Crystal	Space group	Case	Theory	Longest distance from Ge to its first shell of neighbours [Å]	Strain normal to the (010) plane [%]
monoclinic Sn3Ge7Si2	Cm, No. 8	+2% (010) biaxial strain	DFT (r2SCAN)	2.696	-1.020